Computed values

At the transition-state theory on optB88-vdW//r2SCAN+rVV10 (no better than guessing on published processes) level, the initial uptake of tetrakis(dimethylamido)hafnium with no inhibitor on bare W(110) vs. β-Si3N4(0001), σ(OH) = 6.0 nm⁻², σ(NH) = 6.0 nm⁻² (precursor partial pressure 10 Pa) (remark: r2SCAN+rVV10 missed its lab check on sticking probabilities; first steps on ideal surfaces, not a film's selectivity; the slab has a lower form; this approach missed its lab check on selectivity; uptake on W(110) may be too high) shows a log10 of the uptake rate on W(110) over that on hydroxylated Si3N4 at 150 °C of 0.0, a log10 of the uptake rate on W(110) over that on hydroxylated Si3N4 at 250 °C of 0.0 and a log10 of the uptake rate on W(110) over that on hydroxylated Si3N4 at 350 °C of 0.0.